Calculated properties

Crystal & Space group & Case & Method & Remark & Result \\
\hline
intermetallic Hf$_{2}$Pd$_{3}$PtAu$_{2}$ & C222 & - & r2SCAN+SOC & - & density of states within about 0.4 eV of the Fermi energy 0.286 states/eV per atom \\
nickel germanide (NiGe$_{2}$) & Fm$\bar{3}$m & - & r2SCAN meta-GGA & doubtful & density of states within about 0.4 eV of the Fermi energy 0.306 states/eV per atom \\
niobium silicide (Nb$_{3}$Si$_{2}$) & P4/mbm & - & DFT (PBEsol) & - & density of states within about 0.4 eV of the Fermi energy 0.591 states/eV per atom \\
SnGe9 & Imm2 & - & r2SCAN-L & - & density of states within about 0.4 eV of the Fermi energy 0.033 states/eV per atom \\
Ti3Al & Fmmm & - & SCAN & - & density of states within about 0.4 eV of the Fermi energy 1.018 states/eV per atom \\
PbSiTe3 & P-31m & - & BEEF-vdW & - & density of states within about 0.4 eV of the Fermi energy 0.610 states/eV per atom \\
hP12-WB$_{2}$ & P6$_{3}$/mmc & - & HSE06 hybrid DFT & - & density of states within about 0.4 eV of the Fermi energy 0.224 states/eV per atom \\
intermetallic Zr$_{8}$Co$_{2}$NiPt & P422 & - & HSE03 & - & density of states within about 0.4 eV of the Fermi energy 0.956 states/eV per atom \\
manganese chromium aluminum boride (Mn$_{3}$CrAl$_{2}$B$_{4}$) & Cm & - & r2SCAN meta-GGA & - & density of states within about 0.4 eV of the Fermi energy 0.325 states/eV per atom; spin polarisation near the Fermi level 13.48 %; maximum spin magnetic moment on a single atom 0.448 Bohr magnetons \\
W$_{2}$Ti$_{2}$S$_{7}$Se & P3m1 & +3% biaxial strain in the (0001) plane & optB86b-vdW & - & density of states within about 0.4 eV of the Fermi energy 0.329 states/eV per atom \\
niobium rhodium tin antimonide (Nb$_{4}$Rh$_{4}$Sn$_{3}$Sb) & P$\bar{4}$3m & -0.5% biaxial strain in the (111) plane & optB88-vdW & - & density of states within about 0.4 eV of the Fermi energy 0.900 states/eV per atom \\
trigonal WTa$_{5}$CN$_{5}$ & P3m1, trigonal & - & rev-vdW-DF2 & - & density of states within about 0.4 eV of the Fermi energy 0.225 states/eV per atom \\
SrZnF5 & C2/c & - & HSE06 hybrid DFT & - & density of states within about 0.4 eV of the Fermi energy 0.357 states/eV per atom \\
Ti3Au2In & P4/mmm & - & r2SCAN meta-GGA & - & density of states within about 0.4 eV of the Fermi energy 0.743 states/eV per atom; spin polarisation near the Fermi level 15.64 %; maximum spin magnetic moment on a single atom 0.873 Bohr magnetons \\
calcium hafnium zirconium phosphide (Ca$_{2}$HfZrP$_{4}$) & P2/m & - & DFT (PBEsol) & - & density of states within about 0.4 eV of the Fermi energy 0.172 states/eV per atom; VRH shear modulus G 57.25 GPa; modulus of elasticity (Hill average) 141.0 GPa; maximum phonon frequency at Γ (simulation cell) 330.4 cm^-1; Poisson's ratio (Voigt–Reuss–Hill average) 0.232; longitudinal wave velocity of the polycrystalline aggregate 5.819 km s⁻¹ \\
intermetallic MgY$_{3}$Ga$_{2}$ & P4/mmm & - & DFT-LDA & - & density of states within about 0.4 eV of the Fermi energy 0.708 states/eV per atom \\